Calculated properties

r2SCAN run on ordered In0.8Al0.2Sb [Cm] finished: directionally averaged hole effective mass (harmonic mean) = 0.067 m_0
LDA run on C13H10N4Se5 [C2] finished: directionally averaged hole effective mass (harmonic mean) = 1.182 m_0